Calculated properties

crystal	symmetry	method	mixing energy relative to Ag$_2$In$_2$TeSe$_3$ and Ag$_2$Ga$_2$TeSe$_3$ in the C2 structure [meV/atom]
ordered AgIn$_{0.5}$Ga$_{0.5}$Te$_{0.5}$Se$_{1.5}$	P1, triclinic	r2SCAN-L	1.017